Relaxed structures from a DFT study of In on P's site near the interface of Al2O3 on In-terminated InP(001)

They can include metastable forms and reference structures, such as a clean host or a free molecule. Learned potentials proposed many of the starting structures, and made any amorphous part.

A periodic cell (Al58H2In57O98P47, charge -2), relaxed in r2SCAN:
262
Lattice="11.8136 0 0 0 11.8136 0 0.3338 0.4991 31.6408" pbc="T T T"
In 0.398 0.238 0.044
In 9.167 2.974 0.02
O 7.89 10.982 0.119
In 11.324 6.804 0.167
In 6.014 0.366 0.359
In 3.183 3.063 0.561
In 8.912 9.41 0.994
In 3.023 9.284 1.148
In 10.577 4.661 1.574
P 4.73 4.768 1.668
P 7.546 1.828 1.759
P 7.383 7.557 1.768
P 1.666 1.566 1.908
P 1.472 7.552 1.879
P 10.732 10.813 1.971
P 4.755 10.748 2.051
In 6.119 3.299 3.245
In 3.12 6.12 3.208
In 8.968 6.097 3.229
In 9.048 0.384 3.257
In 0.23 3.181 3.255
In 6.071 9.039 3.373
In 0.151 9.14 3.416
In 3.139 0.287 3.464
P 7.596 10.604 4.746
P 4.65 1.824 4.813
P 10.503 1.795 4.832
P 1.707 4.651 4.785
P 4.522 7.61 4.805
P 10.418 7.637 4.796
P 7.493 4.734 4.855
P 1.653 10.595 4.902
In 6.092 0.254 6.207
In 0.153 6.152 6.165
In 0.114 0.277 6.269
In 3.143 3.231 6.293
In 8.998 3.246 6.252
In 6.009 6.166 6.287
In 3.102 9.095 6.309
In 9.018 9.139 6.261
P 1.621 1.749 7.747
P 7.531 1.737 7.746
P 10.493 4.713 7.731
P 1.59 7.616 7.747
P 7.506 7.671 7.742
P 4.594 10.612 7.738
P 4.566 4.701 7.813
P 10.47 10.605 7.775
In 3.083 0.255 9.186
In 8.989 0.262 9.21
In 0.126 3.214 9.189
In 6.052 3.203 9.208
In 3.056 6.158 9.216
In 8.998 6.185 9.167
In 0.115 9.101 9.193
In 6.033 9.126 9.209
P 4.545 1.741 10.685
P 10.469 1.735 10.696
P 1.563 4.709 10.701
P 7.525 4.711 10.673
P 4.554 7.625 10.688
P 10.459 7.632 10.703
P 1.573 10.602 10.673
P 7.507 10.596 10.698
In 6.039 0.282 12.131
In 3.045 3.222 12.112
In 8.995 3.237 12.119
In 3.016 9.076 12.085
In 8.963 9.095 12.141
In 11.912 0.238 12.173
In 6.043 6.161 12.155
In 11.906 6.155 12.189
P 4.511 10.556 13.497
P 1.545 1.799 13.616
P 7.511 1.792 13.597
P 4.53 4.676 13.608
P 10.44 4.663 13.679
P 7.54 7.602 13.674
P 1.56 7.66 13.661
P 10.393 10.57 13.651
In 3.068 0.253 14.905
In 6.02 9.174 14.976
In 8.948 0.31 15.079
In 5.979 3.19 15.08
In 3.035 6.127 15.057
In 11.793 9.033 15.136
In 11.872 3.193 15.191
In 8.98 6.088 15.19
P 1.44 10.752 16.368
P 4.652 1.49 16.452
P 4.631 7.597 16.456
P 7.299 10.781 16.471
P 1.584 4.714 16.6
P 10.426 1.655 16.683
P 7.454 4.583 16.656
P 10.507 7.46 16.764
In 2.984 9.127 17.451
In 8.824 9.128 17.544
In 3.033 2.931 17.644
In 6.33 6.43 17.962
In 0.338 0.407 18.178
In 8.853 2.998 18.177
O 1.488 7.962 18.345
In 6.025 0.357 18.435
In 0.477 6.166 18.453
O 7.297 8.112 18.598
O 1.493 2.021 18.778
O 7.752 1.416 19.126
O 4.409 3.321 19.148
H 9.602 4.067 19.313
O 2.62 10.175 19.299
O 8.568 10.262 19.353
O 4.278 0.681 19.737
O 3.301 5.98 19.658
Al 1.263 9.012 19.721
O 5.573 10.236 19.788
O 0.643 4.582 19.901
Al 7.09 9.304 19.902
O 11.354 9.326 19.942
Al 4.535 4.828 19.99
O 6.011 5.827 19.961
O 11.512 11.766 20.102
Al 1.064 2.906 20.227
Al 10.05 10.658 20.309
Al 3.926 10.85 20.308
O 11.679 6.934 20.601
Al 4.321 2.232 20.721
Al 7.904 1.419 20.931
O 11.345 2.456 20.987
O 6.188 2.179 21.098
Al 3.004 6.802 21.132
O 2.21 8.333 21.07
O 2.54 2.922 21.208
O 9.469 0.45 21.304
Al 0.366 5.482 21.383
O 7.081 8.237 21.364
Al 6.128 6.715 21.534
Al 10.895 8.32 21.461
O 4.682 4.016 21.578
O 9.508 9.536 21.581
O 8.461 3.058 21.675
Al 11.311 0.785 21.779
O 3.119 10.646 21.973
Al 10.186 3.247 22.113
Al 6.622 3.673 22.108
O 2.032 5.641 22.122
O 4.461 6.884 22.122
O 7.234 11.945 22.087
O 4.206 1.169 22.313
O 10.831 4.882 22.374
O 1.171 0.905 22.522
O 6.835 5.431 22.542
Al 2.994 4.061 22.577
O 9.779 7.366 22.587
Al 8.397 8.559 22.648
O 0.269 9.042 22.626
Al 2.088 9.252 22.604
Al 5.884 1.06 22.769
Al 8.88 11.511 22.982
Al 2.785 12.135 22.968
O 10.775 11.448 23.173
O 10.892 2.313 23.439
O 6.406 2.667 23.548
Al 10.117 6.002 23.626
O 1.518 3.716 23.71
O 2.813 8.095 23.752
O 8.434 9.975 23.817
Al 0.947 2.034 23.935
O 4.059 4.708 23.889
Al 11.675 10.186 23.946
Al 3.737 6.541 23.961
O 7.543 7.675 23.98
O 8.749 1.121 24.101
O 1.684 10.303 24.211
Al 7.092 6.004 24.255
O 8.815 5.165 24.439
O 6.081 0.413 24.513
O 2.706 1.218 24.513
O 11.586 6.343 24.571
Al 7.248 1.724 24.758
Al 1.057 5.094 24.806
O 5.245 6.85 24.816
Al 10.191 1.677 25.105
Al 2.274 8.928 25.227
Al 8.065 8.929 25.25
O 2.478 5.991 25.306
O 10.841 9.506 25.327
O 11.982 1.446 25.389
Al 4.942 4.454 25.404
O 6.665 4.731 25.416
O 6.243 9.528 25.507
O 9.317 7.553 25.779
Al 8.42 4.123 25.925
Al 11.22 7.721 25.881
Al 3.607 1.308 26.04
O 10.141 3.351 26.037
Al 5.292 8.15 26.033
Al 6.012 11.211 25.963
O 7.758 2.475 26.197
O 4.484 2.891 26.163
O 3.605 8.699 26.34
O 9.648 0.461 26.424
O 0.983 4.261 26.373
O 1.1 8.298 26.353
O 4.484 11.712 26.64
O 8.439 9.744 26.819
Al 10.14 10.513 26.791
Al 0.644 0.926 26.96
Al 2.509 5.165 27.031
O 4.367 5.286 26.95
O 12.009 11.099 27.067
O 10.964 6.419 27.195
O 6.428 7.462 27.24
O 2.313 1.294 27.29
Al 11.413 3.597 27.294
Al 9.197 6.62 27.276
O 6.864 12.038 27.32
O 8.471 5.042 27.47
Al 8.344 1.258 27.581
Al 2.514 8.061 27.741
Al 4.609 3.531 27.939
O 11.481 1.964 28.018
O 1.804 6.444 28.051
Al 7.505 8.916 28.205
O 10.676 9.438 28.243
O 2.869 3.896 28.336
Al 5.438 6.297 28.275
O 4.059 7.51 28.534
Al 5.402 11.869 28.515
O 4.694 1.903 28.615
O 5.947 4.553 28.648
Al 11.978 6.169 28.597
O 8.71 7.541 28.631
O 5.879 9.743 28.566
Al 0.346 10.272 28.602
O 8.341 2.632 28.733
Al 3.042 1.347 28.931
Al 7.696 4.207 28.928
O 11.95 4.406 28.873
O 1.881 9.397 28.851
O 9.216 12.096 28.953
O 3.697 11.557 29.244
Al 10.725 1.079 29.406
Al 5.066 8.534 29.586
Al 9.874 8.543 29.581
Al 1.674 3.749 29.689
O 11.321 7.256 29.724
O 8.315 9.623 29.668
O 11.933 11.603 29.719
O 6.066 7.096 29.9
Al 8.057 11.298 30.04
O 6.443 12.04 29.976
O 1.912 2.019 30.066
Al 2.856 10.302 30.068
O 8.007 4.793 30.572
O 4.045 9.226 30.788
O 10.799 1.925 30.916
O 2.228 4.639 31.035
O 10.394 8.922 31.24
O 2.089 10.902 31.501
H 4.859 2.285 31.618
In 6.873 6.241 31.634

A periodic cell (Al58H2In57O98P47, charge +1, net moment 1 μB), relaxed in r2SCAN:
262
Lattice="11.8136 0 0 0 11.8136 0 0.3338 0.4991 31.6408" pbc="T T T"
In 6.348 5.649 0.01
O 7.461 10.645 0.008
In 11.453 6.498 0.137
In 0.174 11.544 0.322
In 5.742 0.009 0.397
In 2.974 2.539 0.432
In 8.543 9.051 0.662
In 2.899 8.978 0.973
P 4.413 4.464 1.405
In 10.219 4.007 1.511
P 7.35 1.577 1.625
P 7.128 7.326 1.789
P 1.407 1.314 1.914
P 1.325 7.29 1.853
P 10.338 10.405 1.86
P 4.505 10.437 2.108
In 8.985 6.059 3.012
In 5.931 3.14 3.094
In 8.848 0.139 3.199
In 2.967 5.773 3.151
In 11.752 2.788 3.391
In 5.882 8.802 3.445
In 11.786 8.94 3.365
In 2.966 0.07 3.483
P 7.479 4.546 4.589
P 4.537 1.64 4.703
P 1.492 4.374 4.696
P 4.331 7.296 4.742
P 10.318 7.42 4.747
P 7.434 10.386 4.705
P 1.487 10.349 4.845
P 10.274 1.41 4.889
In 3.019 3.019 6.233
In 8.824 3.042 6.191
In 5.972 5.914 6.158
In 11.852 5.924 6.159
In 8.89 8.934 6.227
In 5.956 11.886 6.178
In 2.962 8.845 6.269
In 11.812 11.806 6.327
P 4.463 10.398 7.648
P 1.52 1.539 7.686
P 7.398 1.545 7.694
P 4.492 4.496 7.691
P 10.356 4.486 7.654
P 1.469 7.392 7.707
P 7.389 7.446 7.656
P 10.34 10.347 7.773
In 11.846 3.028 9.149
In 8.907 5.995 9.127
In 5.939 8.941 9.148
In 5.944 3.024 9.182
In 3.008 5.966 9.159
In 11.838 8.88 9.207
In 3.001 11.877 9.155
In 8.889 11.9 9.182
P 4.46 1.557 10.642
P 10.387 1.556 10.643
P 1.496 4.529 10.627
P 7.44 4.531 10.616
P 4.481 7.449 10.63
P 1.5 10.413 10.621
P 7.41 10.415 10.638
P 10.36 7.426 10.678
In 2.983 3.068 12.081
In 8.934 3.083 12.089
In 6.001 6.016 12.119
In 2.976 8.928 12.061
In 8.889 8.941 12.114
In 5.986 11.942 12.112
In 11.857 11.886 12.133
In 11.864 5.983 12.163
P 4.472 10.409 13.478
P 1.5 1.628 13.562
P 7.466 1.643 13.571
P 4.497 4.527 13.552
P 10.393 4.505 13.644
P 1.512 7.519 13.617
P 7.471 7.468 13.648
P 10.333 10.426 13.6
In 3.039 11.932 14.894
In 3.068 6.045 14.998
In 5.999 9.073 14.998
In 11.826 3.01 15.147
In 5.956 3.075 15.065
In 11.764 8.929 15.101
In 8.939 12.004 15.073
In 8.938 5.961 15.151
P 4.645 1.357 16.439
P 1.403 10.647 16.352
P 1.649 4.52 16.453
P 4.58 7.529 16.477
P 7.308 10.676 16.482
P 7.412 4.5 16.643
P 10.433 1.506 16.695
P 10.472 7.35 16.718
In 2.924 9.054 17.522
In 8.861 9.067 17.609
In 3.089 2.825 17.668
In 6.341 6.405 17.95
In 8.86 2.917 18.13
In 0.441 0.319 18.238
In 0.54 6.002 18.162
O 1.437 7.834 18.363
In 6.028 0.31 18.46
O 7.284 8.091 18.628
O 1.477 2.047 18.797
O 7.73 1.4 19.159
O 4.448 3.321 19.154
H 9.646 3.996 19.235
O 2.505 10.142 19.299
O 8.536 10.27 19.387
O 3.415 6.029 19.637
O 4.257 0.7 19.765
Al 1.104 8.761 19.806
O 5.526 10.238 19.762
O 0.652 4.709 19.859
Al 7.055 9.32 19.898
O 11.245 9.385 19.912
Al 4.604 4.837 19.976
O 6.097 5.821 19.976
O 11.508 11.821 20.144
Al 1.081 3.009 20.213
Al 10.014 10.75 20.316
Al 3.845 10.853 20.266
Al 4.341 2.256 20.747
O 11.873 7.207 20.738
Al 7.913 1.489 20.963
O 11.385 2.557 21.015
O 6.211 2.232 21.146
Al 3.112 6.859 21.102
O 2.327 8.39 21.079
O 2.56 3.02 21.199
O 9.482 0.558 21.333
Al 0.452 5.647 21.338
O 7.12 8.311 21.4
Al 6.194 6.764 21.514
Al 10.889 8.493 21.536
O 4.733 4.078 21.587
O 8.492 3.154 21.683
O 9.522 9.723 21.687
Al 11.339 0.872 21.764
O 3.134 10.752 21.961
Al 10.224 3.376 22.112
Al 6.669 3.753 22.113
O 2.115 5.721 22.095
O 4.542 6.98 22.127
O 7.266 12.044 22.189
O 10.899 5.027 22.314
O 4.226 1.27 22.377
O 1.19 1.006 22.556
Al 3.052 4.152 22.567
O 6.921 5.52 22.556
O 9.795 7.508 22.621
O 0.329 9.247 22.621
Al 2.153 9.349 22.566
Al 8.402 8.702 22.703
Al 5.909 1.175 22.835
Al 2.801 0.398 23.015
Al 8.914 11.622 23.028
O 10.8 11.626 23.244
O 10.906 2.493 23.492
O 6.477 2.786 23.59
Al 10.241 6.129 23.592
O 1.58 3.832 23.741
O 2.87 8.221 23.756
Al 0.958 2.169 23.926
O 4.119 4.849 23.856
Al 3.792 6.669 23.916
O 8.485 10.102 23.903
Al 11.778 10.387 23.952
O 7.57 7.817 24.067
O 8.764 1.211 24.219
Al 7.262 6.104 24.225
O 1.794 10.477 24.214
O 8.955 5.29 24.441
O 11.7 6.493 24.544
O 6.062 0.578 24.635
O 2.744 1.346 24.553
Al 7.264 1.865 24.849
Al 1.143 5.217 24.819
O 5.276 6.924 24.855
Al 10.24 1.758 25.121
Al 2.398 9.102 25.212
O 2.571 6.085 25.331
Al 8.148 9.075 25.318
O 12.023 1.529 25.392
Al 5.037 4.753 25.356
O 6.791 4.885 25.42
O 10.992 9.689 25.365
O 6.329 9.719 25.636
O 9.451 7.713 25.759
Al 11.371 7.893 25.846
Al 8.509 4.229 25.896
Al 3.668 1.583 26.033
Al 5.407 8.273 26.01
O 4.616 3.138 26.12
O 10.184 3.412 26.058
Al 6.021 11.392 26.095
O 7.79 2.616 26.321
O 3.739 8.884 26.318
O 1.016 4.426 26.421
O 1.247 8.461 26.361
O 9.715 0.586 26.572
Al 10.276 10.617 26.839
O 4.521 12.014 26.808
Al 0.777 1.085 26.946
O 8.597 9.834 26.911
Al 2.609 5.274 27.05
O 4.489 5.538 26.969
O 11.138 6.618 27.16
Al 9.384 6.717 27.197
O 12.095 11.287 27.188
O 2.37 1.657 27.29
Al 11.458 3.688 27.271
O 6.572 7.643 27.268
O 8.648 5.149 27.429
O 6.878 12.223 27.449
Al 8.377 1.386 27.668
Al 2.647 8.25 27.726
Al 4.772 3.857 27.84
O 11.594 2.066 28.064
O 1.987 6.588 28.076
O 3.039 4.011 28.272
Al 5.527 6.521 28.269
Al 7.787 8.9 28.27
O 10.874 9.481 28.291
Al 5.268 0.65 28.544
Al 0.335 6.267 28.525
O 4.219 7.803 28.534
O 6.104 4.819 28.601
O 8.917 7.513 28.644
O 4.806 2.349 28.704
Al 0.487 10.39 28.657
O 2.091 9.665 28.807
Al 2.984 2.223 28.907
O 8.397 2.828 28.945
Al 7.803 4.48 28.867
O 11.723 4.555 28.85
O 6.4 9.842 28.928
O 9.118 12.253 29.133
Al 10.744 1.112 29.347
O 3.546 12.199 29.374
Al 10.119 8.467 29.604
Al 5.26 8.72 29.644
O 11.684 7.38 29.732
O 8.709 9.64 29.746
Al 7.754 11.147 29.858
O 11.886 11.669 29.863
O 6.097 7.188 29.966
Al 3.002 10.687 29.998
O 6.323 12.263 29.963
O 1.955 2.747 30.325
Al 0.373 3.625 30.334
O 10.913 2.348 30.638
O 8.025 4.918 30.584
O 4.22 9.596 30.701
In 8.853 3.008 31.154
O 10.199 8.28 31.39
O 2.048 10.767 31.468
H 4.638 1.881 31.625
O 12.078 4.873 31.577

A periodic cell (Al58H2In57O98P47, charge -1, net moment 1 μB), relaxed in r2SCAN:
262
Lattice="11.8136 0 0 0 11.8136 0 0.3338 0.4991 31.6408" pbc="T T T"
In 0.404 0.239 0.021
H 4.473 1.784 -0.003
O 7.864 10.971 0.12
In 11.309 6.858 0.174
In 5.989 0.354 0.347
In 3.143 3.073 0.552
In 8.917 9.423 0.981
In 3.017 9.263 1.128
In 10.587 4.629 1.508
P 4.717 4.768 1.645
P 7.539 1.831 1.728
P 7.457 7.503 1.764
P 1.607 1.605 1.92
P 1.455 7.542 1.876
P 10.733 10.827 1.958
P 4.745 10.723 2.051
In 9.028 0.375 3.237
In 6.113 3.302 3.218
In 3.115 6.105 3.197
In 9.046 6.163 3.328
In 0.157 3.147 3.361
In 6.09 9.008 3.364
In 0.161 9.168 3.402
In 3.127 0.306 3.451
P 7.592 10.594 4.73
P 4.658 1.828 4.791
P 1.691 4.651 4.775
P 7.531 4.715 4.819
P 4.526 7.592 4.783
P 10.475 7.672 4.834
P 10.457 1.746 4.868
P 1.669 10.596 4.891
In 6.088 0.25 6.2
In 0.179 6.15 6.208
In 0.129 0.255 6.286
In 3.143 3.221 6.283
In 8.99 3.237 6.287
In 6.033 6.16 6.265
In 3.119 9.092 6.302
In 9.006 9.152 6.277
P 1.626 1.748 7.739
P 7.52 1.725 7.747
P 10.496 4.71 7.734
P 7.508 7.664 7.733
P 4.599 10.61 7.729
P 4.58 4.697 7.78
P 1.613 7.624 7.751
P 10.474 10.598 7.778
In 3.088 0.252 9.189
In 8.992 0.26 9.219
In 0.133 3.211 9.197
In 6.047 3.201 9.211
In 3.079 6.154 9.214
In 9 6.184 9.176
In 0.122 9.096 9.206
In 6.036 9.124 9.21
P 4.545 1.739 10.682
P 10.473 1.734 10.692
P 1.577 4.708 10.688
P 7.523 4.708 10.665
P 4.564 7.623 10.685
P 10.463 7.628 10.701
P 1.579 10.602 10.669
P 7.51 10.591 10.693
In 6.043 0.279 12.133
In 3.048 3.22 12.117
In 8.996 3.236 12.12
In 3.021 9.073 12.087
In 8.966 9.093 12.146
In 11.916 0.236 12.178
In 11.915 6.149 12.188
In 6.049 6.159 12.161
P 4.515 10.555 13.493
P 1.547 1.798 13.613
P 7.513 1.79 13.592
P 4.534 4.675 13.605
P 10.397 10.569 13.647
P 10.445 4.661 13.671
P 7.544 7.601 13.671
P 1.563 7.658 13.655
In 3.071 0.251 14.906
In 6.023 9.174 14.978
In 8.95 0.308 15.08
In 5.981 3.188 15.082
In 3.039 6.126 15.059
In 11.797 9.031 15.137
In 11.872 3.191 15.194
In 8.986 6.086 15.19
P 1.445 10.749 16.364
P 4.655 1.488 16.45
P 4.634 7.596 16.454
P 7.303 10.78 16.47
P 1.587 4.711 16.596
P 10.428 1.652 16.681
P 7.459 4.581 16.652
P 10.512 7.459 16.76
In 2.987 9.125 17.454
In 8.827 9.125 17.545
In 3.035 2.927 17.645
In 6.333 6.427 17.961
In 0.342 0.403 18.178
In 8.855 2.993 18.177
O 1.487 7.962 18.342
In 6.025 0.354 18.439
In 0.486 6.163 18.454
O 7.298 8.11 18.594
O 1.492 2.02 18.776
O 7.75 1.415 19.127
O 4.409 3.321 19.147
H 9.603 4.067 19.309
O 2.618 10.175 19.297
O 8.567 10.26 19.351
O 4.277 0.682 19.738
O 3.298 5.98 19.658
Al 1.261 9.01 19.721
O 5.573 10.238 19.783
O 0.643 4.582 19.901
Al 7.089 9.302 19.899
O 11.352 9.326 19.939
Al 4.533 4.828 19.988
O 6.01 5.827 19.959
O 11.509 11.766 20.1
Al 1.064 2.905 20.226
Al 10.048 10.657 20.307
Al 3.924 10.85 20.307
O 11.683 6.936 20.602
Al 4.32 2.232 20.722
Al 7.903 1.42 20.933
O 11.345 2.456 20.988
O 6.187 2.18 21.101
Al 3.005 6.803 21.132
O 2.212 8.334 21.07
O 2.539 2.923 21.208
O 9.468 0.45 21.305
Al 0.368 5.483 21.383
O 7.081 8.237 21.362
Al 6.128 6.715 21.531
Al 10.895 8.321 21.459
O 4.681 4.019 21.578
O 9.508 9.537 21.582
O 8.461 3.059 21.677
Al 11.311 0.784 21.774
O 3.119 10.648 21.973
Al 10.186 3.249 22.111
Al 6.622 3.675 22.107
O 2.033 5.642 22.125
O 4.461 6.885 22.123
O 7.234 11.949 22.095
O 4.205 1.173 22.316
O 10.833 4.883 22.375
O 1.17 0.905 22.523
O 6.835 5.433 22.541
Al 2.995 4.062 22.576
O 9.78 7.368 22.59
Al 8.396 8.561 22.647
O 0.269 9.046 22.624
Al 2.089 9.253 22.603
Al 5.883 1.066 22.771
Al 8.879 11.514 22.984
Al 2.785 12.137 22.967
O 10.773 11.454 23.179
O 10.891 2.319 23.441
O 6.405 2.674 23.552
Al 10.12 6.002 23.623
O 1.521 3.717 23.714
O 2.811 8.094 23.755
O 8.435 9.977 23.819
Al 0.944 2.037 23.929
O 4.057 4.71 23.891
Al 11.675 10.188 23.942
Al 3.737 6.543 23.957
O 7.538 7.679 23.981
O 8.746 1.123 24.11
O 1.683 10.303 24.213
Al 7.096 6.004 24.252
O 8.816 5.168 24.44
O 6.074 0.423 24.523
O 2.707 1.214 24.517
O 11.586 6.343 24.577
Al 7.246 1.731 24.763
Al 1.06 5.095 24.808
O 5.24 6.847 24.823
Al 10.194 1.677 25.1
Al 2.273 8.93 25.227
Al 8.065 8.931 25.246
O 2.48 5.991 25.317
O 10.844 9.508 25.328
O 11.984 1.453 25.388
Al 4.941 4.463 25.403
O 6.666 4.736 25.419
O 6.243 9.533 25.512
O 9.315 7.557 25.778
Al 8.419 4.125 25.921
Al 11.221 7.723 25.878
Al 3.611 1.314 26.038
O 10.137 3.349 26.039
Al 5.29 8.154 26.028
Al 6.016 11.217 25.968
O 7.752 2.479 26.209
O 4.481 2.899 26.17
O 3.604 8.704 26.344
O 9.652 0.465 26.431
O 0.983 4.264 26.382
O 1.102 8.299 26.359
O 4.492 11.725 26.66
O 8.439 9.745 26.82
Al 10.141 10.512 26.782
Al 0.653 0.928 26.952
Al 2.504 5.169 27.038
O 4.367 5.284 26.963
O 12.012 11.102 27.065
O 10.961 6.431 27.202
O 6.424 7.468 27.244
O 2.317 1.305 27.293
Al 11.409 3.593 27.289
Al 9.195 6.624 27.271
O 6.869 12.04 27.329
O 8.473 5.043 27.469
Al 8.348 1.261 27.58
Al 2.51 8.06 27.736
Al 4.608 3.541 27.941
O 11.49 1.963 28.018
O 1.798 6.445 28.065
Al 7.501 8.916 28.199
O 10.679 9.436 28.241
Al 5.434 6.297 28.268
O 2.867 3.908 28.364
O 4.055 7.508 28.536
Al 5.394 11.886 28.504
O 4.696 1.918 28.628
Al 11.97 6.169 28.601
O 8.706 7.539 28.631
O 5.88 9.745 28.571
Al 0.35 10.271 28.593
O 5.952 4.558 28.657
O 8.362 2.634 28.751
Al 3.042 1.363 28.933
Al 7.702 4.208 28.916
O 11.93 4.405 28.875
O 1.881 9.396 28.854
O 9.212 12.091 28.958
O 3.693 11.572 29.252
Al 10.727 1.068 29.387
Al 5.062 8.535 29.579
Al 9.869 8.547 29.57
Al 1.648 3.755 29.693
O 11.307 7.24 29.747
O 8.31 9.619 29.672
O 11.94 11.601 29.716
O 6.061 7.098 29.904
Al 8.043 11.294 30.032
O 6.433 12.046 29.975
O 1.916 2.027 30.083
Al 2.854 10.31 30.061
O 8.021 4.785 30.57
O 4.04 9.228 30.783
O 10.799 1.913 30.9
O 2.13 4.641 31.076
O 10.407 8.958 31.222
O 2.091 10.904 31.504
In 9.483 3.425 31.6
In 6.864 6.227 31.613
